Calculated properties

TASK on r2SCAN geometries run on 3C-SiC:Mg (F-43m, 1.56% of C sites, [Mg] = 7.6×10²⁰ cm⁻³), periodic array of neutral dopants, at the undoped r2SCAN lattice, site symmetry 3m, no spin-orbit coupling (remark: not checked against measurements; another form is close in energy, and other methods may prefer it; other states lie between the host-like edges) finished: theoretical doping-induced band gap change between the host-like band edges = 0.079 eV